DFT results

crystal	space group	case	method	remark	VBM depth below vacuum [eV]
HgBiAs	R3m	(11-20) surface, 6.0 Å film	HSE12s+SOC	doubtful: this k-mesh is coarse for a metal	4.6